Simulation summary

CaB2C2 (space group I4/mcm) by an optimally tuned hybrid (PBE-based) -> calculated excess of the least direct gap over the band gap, by the optimally tuned hybrid 0.58 eV, tuned share of exact exchange at short range 17.6 %, spread of the Wannier function that it's tuned on 3.04 Å²
Y2Zr2O7 (yttrium zirconate) (space group Fd-3m, No. 227) by an optimally tuned hybrid (PBE-based, with a spin-orbit correction) -> calculated excess of the least direct gap over the band gap, by the optimally tuned hybrid 0.02 eV
MoMg3O6 (space group R-3, No. 148) by an optimally tuned hybrid (PBE-based, with a spin-orbit correction) -> calculated excess of the least direct gap over the band gap, by the optimally tuned hybrid 0.12 eV
Mg(IO3)2 (space group P21) by an optimally tuned hybrid (PBE-based, with a spin-orbit correction) -> calculated excess of the least direct gap over the band gap, by the optimally tuned hybrid 0.06 eV
HfGeO4 (hafnium germanate) (space group I41/a, No. 88) by an optimally tuned hybrid (PBE-based, with a spin-orbit correction) -> calculated excess of the least direct gap over the band gap, by the optimally tuned hybrid 0.15 eV
GaInS3 (space group Cmc21, No. 36) by an optimally tuned hybrid (PBE-based, with a spin-orbit correction) -> calculated excess of the least direct gap over the band gap, by the optimally tuned hybrid 0.15 eV
ZnCd2Te3 (space group Cc, No. 9) by an optimally tuned hybrid (PBE-based, with a spin-orbit correction) -> calculated excess of the least direct gap over the band gap, by the optimally tuned hybrid 0.00 eV
BaSiN2 (space group Cmce, No. 64) by an optimally tuned hybrid (PBE-based, with a spin-orbit correction) -> calculated excess of the least direct gap over the band gap, by the optimally tuned hybrid 0.16 eV
mullite-type Al4Bi2O9 by an optimally tuned hybrid (PBE-based, with a spin-orbit correction) -> calculated excess of the least direct gap over the band gap, by the optimally tuned hybrid 0.00 eV
Cu2Al2SeS3 (space group C2) by an optimally tuned hybrid (PBE-based, with a spin-orbit correction) -> calculated excess of the least direct gap over the band gap, by the optimally tuned hybrid 0.00 eV
Au2SbS2 (space group C2/m, No. 12) by an optimally tuned hybrid (PBE-based, with a spin-orbit correction) -> calculated excess of the least direct gap over the band gap, by the optimally tuned hybrid 0.43 eV
Sr3Ga2N4 (space group Pnna) by an optimally tuned hybrid (PBE-based, with a spin-orbit correction) -> calculated excess of the least direct gap over the band gap, by the optimally tuned hybrid 0.00 eV
monoclinic gallium monotelluride by an optimally tuned hybrid (PBE-based, with a spin-orbit correction) -> calculated excess of the least direct gap over the band gap, by the optimally tuned hybrid 0.01 eV
Li2CdGeO4 (space group Pmn21) by an optimally tuned hybrid (PBE-based, with a spin-orbit correction) -> calculated excess of the least direct gap over the band gap, by the optimally tuned hybrid 0.14 eV
stibnite-type bismuth sulphide by an optimally tuned hybrid (PBE-based, with a spin-orbit correction) -> calculated excess of the least direct gap over the band gap, by the optimally tuned hybrid 0.04 eV
Cu2ZnSiTe4 (space group I-4) by an optimally tuned hybrid (PBE-based, with a spin-orbit correction) -> calculated excess of the least direct gap over the band gap, by the optimally tuned hybrid 0.20 eV